With r2SCAN+U, we obtain for Mg2AlCr2F15 [P1] a V_avg (vs. Li, lower cutoff 1.5 V) of 3.05 V, a Li storage capacity down to 1.5 V of 462 mAh/g and a volume expansion on discharge to 1.5 V vs. Li metal of 3 %.
Calculations on orthorhombic SnSb₂Se₃S [Immm, #71] with r2SCAN+rVV10 yield a crystallographic density D_x of 5.75 g/cm^3, an energy relative to the most stable decomposition products of 148 meV/atom, a cohesive energy per atom of 3.10 eV atom⁻¹ and a total DOS at the Fermi energy of 0.22 per eV per atom.